Computed values

formula & space group & theory & remark & ΔE$_{mix}$ vs. Cmmm Ca$_{3}$Ag$_{2}$Zn and Cmmm Sr$_{3}$Ag$_{2}$Zn [meV/atom] \\
\hline
Sr5CaAg4Zn2 & C2/m & BEEF-vdW & doubtful: it includes the strain energy of another functional's geometry & 7.327 \\
Sr3Ca3Ag4Zn2 & C2/m & rev-vdW-DF2 & doubtful: it includes the strain energy of another functional's geometry & 17.21 \\